Task: estimate the rVV10 result for PbBr3 (space group C2/m) (+3.38% [100]/[010] shear strain).
Answer: minimum optical phonon frequency ω_min at the Γ point (imaginary modes negative) 25.77 cm-1

Q: What does r2SCAN meta-GGA give for PtAu2Zn (space group I-4m2)?
A: The minimum optical phonon frequency ω_min at the Γ point (imaginary modes negative) is 78.96 cm-1.

Task: estimate the r2SCAN meta-GGA result for KLaIn2Br6 (space group R3) (at the lattice parameters of KYIn2Br6).
Answer: minimum optical phonon frequency ω_min at the Γ point (imaginary modes negative) 31.55 cm-1, average high-frequency dielectric constant 3.608, polarization-averaged long-wavelength refractive index 1.899 and Δn (ne − no) -0.044

Q: What does r2SCAN meta-GGA give for Al5AsSb4 (space group R3m)?
A: The minimum optical phonon frequency ω_min at the Γ point (imaginary modes negative) is 40.93 cm-1.

Q: What does PET-OMAD-S (machine-learned potential) give for Na2CaHfTe4 (space group P2/m) (under biaxial strain of -2.4% in the (001) plane)?
A: The minimum optical phonon frequency ω_min at the Γ point (imaginary modes negative) is 45.11 cm-1.

Task: estimate the DFT (PBEsol) result for PdNi2Al (space group P4/mmm) (uniaxial strain ∥ [001]: -1.5%).
Answer: minimum optical phonon frequency ω_min at the Γ point (imaginary modes negative) 153.9 cm-1

Task: estimate the SevenNet-0+D3(BJ) (machine-learned potential) result for GeInSbSe (space group P3m1).
Answer: minimum optical phonon frequency ω_min at the Γ point (imaginary modes negative) 23.35 cm-1

Task: estimate the HSE06 hybrid DFT result for CsAuCdTe2 (space group Cmme).
Answer: minimum optical phonon frequency ω_min at the Γ point (imaginary modes negative) 24.54 cm-1

Q: What does DFT (PBEsol) give for Cd5S4Te (space group P3m1) (on the lattice of Hg5S4Te)?
A: The minimum optical phonon frequency ω_min at the Γ point (imaginary modes negative) is 15.09 cm-1.

Q: What does HSE06 hybrid DFT give for LaTaGe (space group P4/nmm)?
A: The minimum optical phonon frequency ω_min at the Γ point (imaginary modes negative) is 85.25 cm-1.

Q: What does GFN1-xTB (tight binding) give for Ga2Al2As3Sb (space group C2)?
A: The minimum optical phonon frequency ω_min at the Γ point (imaginary modes negative) is 41.77 cm-1.

Task: estimate the DFT (PBEsol) result for ordered HgSe0.5Te0.5 (space group R3m) (under biaxial strain of +3% in the (11-20) plane).
Answer: minimum optical phonon frequency ω_min at the Γ point (imaginary modes negative) 19.87 cm-1

Q: What does r2SCAN meta-GGA give for NaSr2AcTe2Se2 (space group P2/m)?
A: The minimum optical phonon frequency ω_min at the Γ point (imaginary modes negative) is 45.43 cm-1, the average high-frequency dielectric constant is 5.266 and the polarization-averaged long-wavelength refractive index is 2.295.

Q: What does DFT (PBEsol) give for IrRuGe (space group P-62m)?
A: The minimum optical phonon frequency ω_min at the Γ point (imaginary modes negative) is -80.26 cm-1.

Q: What does DFT (PBEsol) give for IrNiCu2 (space group P4mm)?
A: The minimum optical phonon frequency ω_min at the Γ point (imaginary modes negative) is 115.1 cm-1, the phonon contribution to the basal-plane electrical resistivity at 300 K is 13.30 uOhm cm, the phonon-limited resistivity along the c axis at 300 K is 22.86 uOhm cm, the dimensionless electron–phonon coupling λel-ph is 0.333 and the 300 K electron mean free path is 5.941 nm.

Q: What does PET-OMAD-S (machine-learned potential) give for alpha-PbO2-type GeO2 (space group Pbcn) (+3.6% [001]/[010] shear strain)?
A: The minimum optical phonon frequency ω_min at the Γ point (imaginary modes negative) is 179.9 cm-1.